short-circuited Mo(110)/wurtzite Al<sub>0.67</sub>Sc<sub>0.33</sub>N(0001)/Mo(110) capacitor, 8 cation planes thick, ordered alloy with zigzag chains of the rarer cation, bcc Mo strained to fit the film, abrupt single-domain model, with Sc in place of all the outermost cations at its top interface, polarized toward the top interface, planes counted from the interface that the polarization points away from by r2SCAN+rVV10 (remark: not checked against measurements) -> DOS at the Fermi level in cation layer 7 0.0055 per eV per cation, DOS at the Fermi level in cation layer 8 0.096 per eV per cation
alpha-gallium(III) nitride, complex of lithium replacing gallium and manganese replacing gallium, charge +1, spin 1/2, about Cs symmetry, nucleus: Mn with 4 N at 1.72 to 1.83 Å, part of the defect and with the most spin by PBEsol on HSE06 geometries (remark: not checked against measurements; the ground state is unsure; may not be the lowest state of this charge; may be spin-contaminated) -> e²Qq/h (⁵⁵Mn) 13.1 MHz